hydroxyl-terminated monoclinic HfO2(-111) with 2.3 terminal and 2.3 bridged OH per nm², band of the O-H stretch of hydrogen-bonded OH bonded to two Hf (the lower in wavenumber of 2 such; one mode per cell) at the reacting site after the step O-H* + O-Hf(OH)3* → (O)2Hf(OH)2* + H2O (earlier: HfCl4 binds at O-H and loses Cl as HCl, then H2O replaces the grafted group's Cl with OH, releasing HCl (three times)), cell area 1.3 nm² by DFT-PBEsol (remark: not checked against measurements; the product may have lower forms) → IIR per cell (E ⊥ surface) 36 km/mol